Simulation summary

formula	symmetry	system	theory	density of states within about 0.2 eV of the Fermi energy [states/eV per atom]
PdAuSn8(010)	C222, #21	11.5 Å film	vdW-DF-cx	0.433